We ran DD-RSH-CAM with spin-orbit coupling on ZnCu2GeTeS3 (space group Cm) and found that its theoretical band gap is 1.4 eV.
When Au2HgGeTe2Se2 (space group C2) is calculated with HSE06+D3, the theoretical band gap is 1.6 eV.
We ran r2SCAN on TaHfScO6 (space group P321) and found that its formation energy is -3.5 eV/atom.
When a (10-10) slab of CrNbSi (space group P-62m) is calculated with r2SCAN, the work function is 4.0 eV.
When TcHf2Si2 (space group P4/mbm) is calculated with r2SCAN, the density is 10.41 g/cm³, the cohesive energy is 6.52 eV/atom and the states at Fermi level is 0.527 per eV per atom.
We ran band alignment in G0W0 (on r2SCAN's bands) on the (10-110) surface of PbSn4Te5 (space group R-3m) and found that its ionisation energy by G0W0 is 4.49 eV and its electron affinity by G0W0 at the most stable face is 4.14 eV.
We ran r2SCAN on HgCu2SiSe3S (space group Cm) and found that its net magnetic moment is 0.0 μB/atom.
We ran r2SCAN+rVV10 on TiMgN2 (space group R-3m) and found that its density is 4.28 g/cm³, its energy above competing phases is -126 meV/atom and its cohesive energy is 5.71 eV/atom.